DFT results

Ni2AuGa (P4/mmm), -1.2% biaxial strain in the (001) plane / DFT (PBEsol) (remark: without LO-TO splitting) / highest-frequency Γ mode without LO–TO splitting 246 1/cm
trigonal Ti2Sn3S7Se3 (P3m1), +1.5% uniaxial strain parallel to [11-20] / rVV10 (remark: without LO-TO splitting) / highest-frequency Γ mode without LO–TO splitting 338 1/cm
1T-hafnium diselenide / rVV10 (remark: without LO-TO splitting) / highest-frequency Γ mode without LO–TO splitting 206 1/cm
Mn2CoGa (F-43m), +2.4% biaxial strain in the (001) plane / SevenNet-l3i5 (machine-learned potential) (remark: without LO-TO splitting) / highest-frequency Γ mode without LO–TO splitting 214 1/cm
Cs3O4F (I4/mmm) / HSEsol (remark: without LO-TO splitting) / highest-frequency Γ mode without LO–TO splitting 1293 1/cm
γ-indium monoselenide (R3m), biaxially strained by -1.2% in the (0001) plane / PET-OMat-S+D3(BJ) (machine-learned potential) (remark: without LO-TO splitting) / highest-frequency Γ mode without LO–TO splitting 226 1/cm; vs expt.: unstrained InSe (γ (3R), R3m): highest zone-centre phonon 225 cm⁻¹ (single crystal, A1 nonpolar mode, Raman scattering)
orthorhombic ordered Ta0.5Nb0.5P (Pmm2) / HSE12s (remark: without LO-TO splitting) / highest-frequency Γ mode without LO–TO splitting 414 1/cm
RbAlO2 (I-42d) / DFT (PBEsol) (remark: without LO-TO splitting) / highest-frequency Γ mode without LO–TO splitting 865 1/cm
NaIrTe2 (P63/mmc), -0.75% biaxial strain in the (0001) plane / DFT (PBEsol) (remark: without LO-TO splitting) / highest-frequency Γ mode without LO–TO splitting 190 1/cm
HfTiCu (P4/nmm) / DFT (r2SCAN) (remark: without LO-TO splitting) / highest-frequency Γ mode without LO–TO splitting 295 1/cm
rhombohedral B2PSb (R3m), -1% uniaxial strain parallel to [11-20] / SevenNet-l3i5+D3(BJ) (machine-learned potential) (remark: without LO-TO splitting) / highest-frequency Γ mode without LO–TO splitting 740 1/cm
β-cuprous mercuric iodide / MACE-MPA-0+D3(BJ) (machine-learned potential) (remark: without LO-TO splitting) / highest-frequency Γ mode without LO–TO splitting 138 1/cm